r2SCAN gives PdPt2Al3 [P4/mmm] (lattice parameters set to PdNi2Al3 values) a mean distance to the nearest neighbour of 2.533 Å and a mean distance from the Pt site to its 8 nearest neighbours of 2.544 Å.
vdW-DF2 predicts that Cs2KRhH6 [Fm-3m] has a mean electron mass of 0.72 electron masses.